First-principles data

- unsupported 6-cation-layer HfO₂ (101) slab cleaved from the tetragonal P42/nmc phase, indexed on a 3.6 × 3.6 × 5.2 Å cell, 1×2 cell, bare, doped with 2 La for Hf and 1 O vacancy per 89 Å² cell, dopants in the second cation layer: PBEsol on r2SCAN+rVV10 geometries (remark: not checked against measurements; the doped film is only metastable) solution energy (taking up hexagonal La2O3 and giving off monoclinic HfO2) -0.571 eV per La, change on doping in the vacuum-level step (face near the dopants minus far face) -0.10 eV
- free-standing ZrO₂ slab (parent phase: polar orthorhombic Pca21, orientation: (100), cation layers: 6), polar axis c, 1×2 cell, bare, doped with 1 La for Zr and 1 interstitial H per 51 Å² cell, dopants in the outermost cation layer: one-shot HSE06 on r2SCAN+rVV10 orbitals and geometries (remark: not checked against measurements; the doped film is only metastable) solution energy (taking up hexagonal La2O3 and H2O and giving off monoclinic ZrO2) -1.785 eV per La